Calculated properties

Within r²SCAN, an O atom (neighbours In at 2.04 Å (which has 5 O), In at 2.05 Å (5 O), In at 2.09 Å (4 O); 2.63 Å from the defect) at interstitial H (charge -1; as H on metal; nearest metals In at 1.9 Å, In at 2.3 Å, Zn at 2.6 Å, Zn at 2.9 Å and In at 3.2 Å) in amorphous In-Zn oxide (In:Zn = 5:1) (remark: not checked against measurements; a learned potential made the glass; usually not the lowest form at this charge; without the cell's charged background, about 0.2 eV higher per unit of positive charge; with the core hole its sign may differ) is found to have an O 1s BE shift (initial state only) vs. mean O BE of the defect-free film of -0.43 eV and an initial-state O 1s core-level binding energy shift relative to the same atom in the defect-free structure of -0.32 eV.
Within r2SCAN+rVV10//rev-vdW-DF2, the reaction Al(CH3CH(CH2)CH3)2* → Al(CH3CH(CH2)CH3)* + CH3CH(CH2)CH3* on Al/Rh-terminated RhAl(110) (remark: this method puts whole depositions too far uphill) is found to have a reaction energy with each species adsorbed separately of 0.01 eV.
Within PBE0-D3(BJ), the gas-phase reaction MgCp2 + NH3 → MgCp(NH2) + CpH is found to have a magnitude of the imaginary vibrational frequency at the first-order saddle point of 240 cm⁻¹, a TS N-H bond distance (cleaving bond) of 1.765 angstrom, a TS Mg-C bond distance (cleaving bond) of 3.298 angstrom, an interatomic distance between carbon and hydrogen in the transition state, for the bond that forms of 1.179 angstrom and an interatomic distance between magnesium and nitrogen in the transition state, for the bond that forms of 1.969 angstrom.
the P21/c monoclinic phase of HfO2 with Al dopants on 12.5% of cation sites and Nb co-dopants on 12.5% (stress-free, Hf24Al4Nb4O64 SQS supercell, one configuration) was studied in DFT-LDA (remark: not checked against measurements), where its energy relative to the polar o-phase (Pca2_1) equals -61.1 meV per formula unit.
A Ga atom (bonded to 5 O; to 4 O without the defect; 3.46 Å from the defect) at an O vacancy (charge +2; the missing O was bonded to 1 In and 2 Ga; nearest metals Ga at 2.2 Å, In at 2.6 Å, Ga at 3.0 Å, Zn at 3.4 Å and In at 3.5 Å) in amorphous In-Ga-Zn oxide (In:Ga:Zn = 1:3:2) was studied in r²SCAN (remark: such values missed their lab check; a learned potential made the glass; includes a lasting rearrangement of the glass), where its C_Q(⁷¹Ga) equals 12.4 MHz and its η (EFG) equals 0.29.
Within PBEsol ΔSCF on HSE06 geometries, an N atom (bonded to 3 Si at 1.71 to 1.84 Å; 5.7 Å into the amorphous Si3N4 from the interface at the Ga face (0001) of GaN) in a stack of Si3N4 on the polar faces of GaN (remark: atoms' shifts narrowly missed their lab check; one small model of the interface; includes this model's interface dipole) is found to have a N 1s chemical shift from the average binding energy in the bulk-like region of the GaN of 0.14 eV, an initial-state contribution to the N 1s core-level shift relative to the mean line inside the GaN of -0.57 eV and a N 1s final-state shift vs. the mean BE inside the GaN layer of 0.71 eV.
Within r2SCAN + a Boltzmann size-effect model, LaPd (No. 63) ((101)-oriented single crystal, current direction [10-1], completely diffuse boundary scattering at the surfaces) (remark: not checked against measurements; its bulk resistivity comes from a calculation that missed its lab check) is found to have a film resistivity ρ at t = 5 nm, T = 295 K of 34.0 μΩ-cm, a film resistivity ρ at t = 10 nm, T = 295 K of 26.7 μΩ-cm and a film resistivity ρ at t = 20 nm, T = 295 K of 23.0 μΩ-cm.
the gas-phase dissociative ionization e⁻ + c-C5H10 → C5H9 (SMILES [CH]1CCCC1) + H⁺ + 2 e⁻ (parent molecule: cyclopentane) was studied in PBE0-D3(BJ)//ωB97X-D3(BJ), where its thermochemical threshold Eth(0 K) equals 17.52 eV.
the gas-phase dissociation TiCl2I → TiClI + Cl was studied in ωB97M-V//ωB97X-D3(BJ) (remark: not checked against measurements), where its BDE at 0 K equals 4.30 eV.
Within a collision-limit estimate on PBE0-D3(BJ), the gas-phase reaction Mg(iBu)2 → Mg(iBu) + iBu (remark: not checked against measurements) is found to have a maximum possible log10 k∞ at 200 °C, k∞ in s⁻¹ of -5.3, a maximum possible log10 k∞ at 300 °C, k∞ in s⁻¹ of -0.8 and a maximum possible log10 k∞ at 400 °C, k∞ in s⁻¹ of 2.4.
The band of the symmetric C-H stretch of CH3 bonded to C (3 modes per cell) at the reacting site after the step AsH2C(CH3)3(g) → AsHC(CH3)3* + H* (at two bonded surface atoms (bare Al and bare As)) on clean AlAs(110) (cell area 1.4 nm²) was studied in r2SCAN+rVV10 (remark: not checked against measurements; the product may have lower forms), where its infrared intensity I⊥ (per cell, field perpendicular to the surface plane) equals 45 km/mol.
Within r²SCAN, an O atom (bonded to 3 In at 2.05 to 2.18 Å) in amorphous indium gallium oxide with an atomic In:Ga ratio of 3:1 (pristine, quenched model 1) (remark: such values missed their lab check; a learned potential made the glass) is found to have a ¹⁷O C_Q of 5.97 MHz and a η (EFG) of 0.40.